{"formula": "LiSc2NbO6", "sg": "R3", "case": "Pb(Li), 1 in 4", "xc": "r2SCAN+rVV10", "cell spin magnetic moment [μB]": 1, "max. atomic spin moment ms [μB]": 0.399}
{"formula": "CaCr2Se4", "sg": "P2/m", "case": "V substituting for Cr (site 2 of 2), 1 in 8", "xc": "r2SCAN+rVV10", "cell spin magnetic moment [μB]": 23, "max. atomic spin moment ms [μB]": 3.091}
{"formula": "zirconium(IV) fluoride", "sg": "I4_1/amd", "case": "Bi(Zr), 1 in 8", "xc": "GGA-PBEsol", "cell spin magnetic moment [μB]": 1, "max. atomic spin moment ms [μB]": 0.182}
{"formula": "ScZn2BiO6", "sg": "R3", "case": "neutral Sc(Zn) (site 1 of 2), 40-atom cell", "xc": "r2SCAN+rVV10", "cell spin magnetic moment [μB]": 1, "max. atomic spin moment ms [μB]": 0.178}
{"formula": "In3Ga4P4As3", "sg": "R3m", "case": "neutral Ga vacancy (next to 4 As), 42-atom cell", "xc": "r2SCAN meta-GGA", "remark": "doubtful: the moment doesn't fit the electron count, so bands are partly filled on this k-mesh", "cell spin magnetic moment [μB]": 0.556, "max. atomic spin moment ms [μB]": 0.052}
{"formula": "α-molybdenum(IV) telluride", "case": "Sc(Mo), 1 in 8", "xc": "optB88-vdW", "remark": "doubtful: the moment doesn't fit the electron count, so bands are partly filled on this k-mesh", "cell spin magnetic moment [μB]": 0.591, "max. atomic spin moment ms [μB]": 0.122}
{"formula": "β-Li3TaO4", "sg": "C2/c", "case": "Ni substituting for Li (site 1 of 3), 1 in 12", "xc": "r2SCAN+rVV10", "cell spin magnetic moment [μB]": 1, "max. atomic spin moment ms [μB]": 1.015}
{"formula": "Mg3Cd3S5Se", "sg": "Pm", "case": "Ag(Mg) (site 3 of 3), 1 in 6", "xc": "r2SCAN+rVV10", "remark": "doubtful: the moment doesn't fit the electron count, so bands are partly filled on this k-mesh", "cell spin magnetic moment [μB]": 0.746, "max. atomic spin moment ms [μB]": 0.149}
{"formula": "ilmenite-type zinc metagermanate", "sg": "R-3", "case": "Cu(Ge), 1 in 8", "xc": "HSE06 hybrid DFT", "cell spin magnetic moment [μB]": 1, "max. atomic spin moment ms [μB]": 0.819}
{"formula": "K5PdO2I", "sg": "P4/mmm", "case": "neutral V(I), 36-atom cell", "xc": "EV93", "cell spin magnetic moment [μB]": 1, "max. atomic spin moment ms [μB]": 0.015}
{"formula": "Cd2AlBiO6", "sg": "R3", "case": "neutral V(Cd) (site 1 of 2), 40-atom cell", "xc": "HLE16", "cell spin magnetic moment [μB]": 2, "max. atomic spin moment ms [μB]": 0.295}
{"formula": "In2MnZnF6", "sg": "Fm-3m", "case": "Sb(Mn), 1 in 4", "xc": "GGA-PBEsol", "remark": "doubtful: the moment doesn't fit the electron count, so bands are partly filled on this k-mesh", "cell spin magnetic moment [μB]": 14.4, "max. atomic spin moment ms [μB]": 4.312}
{"formula": "NaYP2S6", "sg": "P-1", "case": "neutral V(Y), 40-atom cell", "xc": "GGA-PBEsol", "remark": "doubtful", "cell spin magnetic moment [μB]": 0.434, "max. atomic spin moment ms [μB]": 0.071}
{"formula": "MgLaNO", "sg": "Pmc2_1", "case": "neutral V(N), 32-atom cell", "xc": "vdW-DF2", "cell spin magnetic moment [μB]": 0.999, "max. atomic spin moment ms [μB]": 0.067}
{"formula": "Bi2Ge3O9", "sg": "P6_3/m", "case": "Br(O) (next to 1 Ge), 1 in 18", "xc": "r2SCAN meta-GGA", "cell spin magnetic moment [μB]": 1, "max. atomic spin moment ms [μB]": 0.149}
{"formula": "TiPtO4", "sg": "I4_1md", "case": "P(O) (next to 2 Pt and 1 Ti), 1 in 24", "xc": "MS0", "cell spin magnetic moment [μB]": 0.998, "max. atomic spin moment ms [μB]": 0.345}